DFT results

Compound & Case & Functional & Remark & Share of the named motion in the band [%] \\
\hline
α-cristobalite SiO₂(101) surface with 4.9 single silanol groups per nm² & band of the antisymmetric Hf-Cl stretch of Cl bonded to Hf (mixed with the skeletal bend at Si bonded to four O; 2 modes per cell) at the reacting site after the step Si-O-H* + HfCl4 → Si-O-HfCl3* + HCl (earlier: SiCl4 binds at O-H and loses Cl as HCl, then H2O replaces the grafted group's Cl with OH, releasing HCl (three times)), 1.6 nm² supercell & r2SCAN+rVV10 & the product may have lower forms; less sure, as it couples to atoms that were held & 46 \\